Calculated properties

Within the Boltzmann equation for a metal (on r²SCAN's electron-phonon coupling, with PBEsol's spin-orbit correction), PtAg2 (space group Immm) (spin-orbit: if heavy) is found to have a phonon-limited electrical resistivity at room temperature (r2SCAN, including any spin-orbit correction) of 4.08 micro-ohm cm, a minimum over directions of the phonon-limited resistivity ρ at room temperature (r2SCAN, with SOC correction if any) of 3.23 micro-ohm cm, a ρ_max/ρ_min over directions (r2SCAN, SOC-corrected where applicable) of 1.65, an electron mean free path λ at room temperature (r2SCAN, with any SOC correction) of 32.9 nm, a Drude relaxation time at room temperature of 36.5 fs and an electrical resistivity of a square nanowire 8 nm wide at room temperature (r2SCAN, with any SOC correction) of 8.8 micro-ohm cm.